DFT results

Compound; Case; Functional; Remark; Monolayer formation energy per molecule from the uncoated substrate and the vapor (negative values favorable) [eV]; Reaction energy per unit area relative to the uncoated surface and gas-phase molecules (negative = favorable) [eV/nm²]
bare Cu(111) substrate; ordered monolayer of the thiol C6HF5S (R-SH → RS* + ½ H2, R = pentafluorophenyl), grafting density 3.64 molecules/nm², 2 per simulation cell; rev-vdW-DF2; "not checked against measurements; without the metal adatoms that real thiolates bind"; -1.27; -4.6